r2SCAN predicts that SbP4O12 (P21) has a minimum P–O interatomic distance of 1.45 Å and a minimum Sb–O interatomic distance of 2.02 Å.
r2SCAN gives Ti2Pd5 (C2/c) a minimum Ti–Pd interatomic distance of 2.61 Å.
r2SCAN gives Al4NiMn3 (P4/mmm) a minimum Ni–Al interatomic distance of 2.48 Å and a minimum Mn–Al interatomic distance of 2.65 Å.
r2SCAN+rVV10 predicts that RbAgNpCl6 (P-31c) has a minimum Np–Cl interatomic distance of 2.62 Å, a minimum Ag–Cl interatomic distance of 2.74 Å and a minimum Rb–Cl interatomic distance of 3.23 Å.
r2SCAN+rVV10 predicts that In2YCsI6 (R3) has a minimum Y–I interatomic distance of 3.01 Å, a minimum In–I interatomic distance of 3.32 Å and a minimum Cs–I interatomic distance of 3.75 Å.
r2SCAN predicts that Dy2TbLi3S6 (C2/m) has a minimum Li–S interatomic distance of 2.72 Å, a minimum Dy–S interatomic distance of 2.73 Å and a minimum Tb–S interatomic distance of 2.74 Å.
r2SCAN+rVV10 predicts that Bi2RhSr (P4/nmm) has a minimum Rh–Bi interatomic distance of 2.71 Å, a nearest-neighbour spacing d(Bi–Bi) of 3.24 Å and a minimum Sr–Bi interatomic distance of 3.44 Å.
r2SCAN predicts that Zn2Mg2Y (I4/mmm) has a nearest-neighbour spacing d(Zn–Zn) of 2.41 Å, a minimum Mg–Zn interatomic distance of 2.76 Å and a minimum Y–Zn interatomic distance of 3.19 Å.
r2SCAN predicts that FeRh6Pt2 (P42/mnm) has a minimum Rh–Pt interatomic distance of 2.67 Å and a minimum Fe–Pt interatomic distance of 2.68 Å.
r2SCAN+rVV10 predicts that NpBi2Rb3Te6 (C2/m) has a minimum Bi–Te interatomic distance of 3.16 Å, a minimum Np–Te interatomic distance of 3.18 Å and a minimum Rb–Te interatomic distance of 3.62 Å.
r2SCAN gives AuNbB (Cmcm) a nearest-neighbour spacing d(B–B) of 1.72 Å, a minimum Nb–B interatomic distance of 2.36 Å and a minimum Au–B interatomic distance of 2.74 Å.
r2SCAN+U predicts that NbCeBa2O6 (I4/m) has a minimum Nb–O interatomic distance of 2.00 Å, a minimum Ce–O interatomic distance of 2.35 Å and a minimum Ba–O interatomic distance of 2.78 Å.
r2SCAN+U predicts that Pt2CoNa2O6 (C2/m) has a minimum Pt–O interatomic distance of 2.03 Å, a minimum Co–O interatomic distance of 2.06 Å and a minimum Na–O interatomic distance of 2.39 Å.
r2SCAN gives Ca2Cu3Si (R-3m) a minimum Cu–Si interatomic distance of 2.59 Å and a minimum Ca–Cu interatomic distance of 3.02 Å.
r2SCAN predicts that Rh4Mg3La (P4/mmm) has a minimum Mg–Rh interatomic distance of 2.73 Å and a minimum La–Rh interatomic distance of 2.85 Å.
r2SCAN predicts that Au5AgGe (P4/mmm) has a minimum Au–Ge interatomic distance of 2.63 Å, a minimum Ag–Au interatomic distance of 2.90 Å and a nearest-neighbour spacing d(Au–Au) of 2.90 Å.
r2SCAN predicts that VZr6As2 (P-62m) has a minimum Zr–V interatomic distance of 2.64 Å and a minimum Zr–As interatomic distance of 2.85 Å.
r2SCAN+U+rVV10 gives V3TeI4Br3 (P1) a minimum V–Br interatomic distance of 2.54 Å, a minimum V–Te interatomic distance of 2.67 Å and a minimum V–I interatomic distance of 2.72 Å.
r2SCAN+rVV10 gives C32H26CoF6N4O6 (P-1) a minimum H–O interatomic distance of 0.98 Å, a minimum H–C interatomic distance of 1.07 Å, a minimum C–O interatomic distance of 1.25 Å, a minimum N–C interatomic distance of 1.32 Å, a nearest-neighbour spacing d(C–C) of 1.34 Å and a minimum C–F interatomic distance of 1.34 Å.
r2SCAN+rVV10 gives Cd2Rb2Se2S (C2/m) a minimum Cd–S interatomic distance of 2.46 Å, a minimum Cd–Se interatomic distance of 2.68 Å and a minimum Rb–S interatomic distance of 3.23 Å.
r2SCAN gives Y2NbIr4Si3 (P-4m2) a minimum Ir–Si interatomic distance of 2.39 Å, a minimum Nb–Ir interatomic distance of 2.53 Å and a minimum Y–Si interatomic distance of 3.11 Å.
r2SCAN predicts that V4W4Cr (I4/mmm) has a nearest-neighbour spacing d(V–V) of 2.61 Å and a minimum W–Cr interatomic distance of 2.62 Å.
r2SCAN gives Sr3Ag2 (R-3) a nearest-neighbour spacing d(Ag–Ag) of 2.92 Å and a minimum Sr–Ag interatomic distance of 3.26 Å.
r2SCAN gives GaRhMg2Ba (P4/mmm) a minimum Rh–Ga interatomic distance of 2.43 Å, a minimum Mg–Rh interatomic distance of 2.53 Å and a minimum Ba–Mg interatomic distance of 3.51 Å.